Computed values

| Formula | Symmetry | Case | Theory | Density of states N(E) averaged over approximately E_F ± 0.4 eV [states/eV per atom] |
|---|---|---|---|---|
| As1 Ge11 Pt18 | Amm2 | - | rev-vdW-DF2 | 0.400 |
| In1 Pd2 Zn1 | P4/mmm | Mg(In), substituted fraction x = 1/8 | PBEsol | 0.373 |
| In1 Ir4 Sb3 Sr2 | C222 | - | SOGGA11 | 0.551 |
| Ru1 Zn6 | Fm-3m | Cu(Zn), substituted fraction x = 1/24 | r2SCAN | 0.324 |
| S8 Sc5 Y3 | R-3m | Bi(Sc) (site 1 of 3), substituted fraction x = 1/10 | BEEF-vdW | 0.469 |
| Ga1 Nb6 Ti1 | Amm2 | - | HSE06 | 0.821 |
| Al21 Pt8 | I41/a | Ni(Pt) (10-fold site), substituted fraction x = 1/16 | HSE06 | 0.171 |
| Mg1 P4 V6 | P-6m2 | Sb(P) (6-fold site), substituted fraction x = 1/12 | AM05 | 0.840 |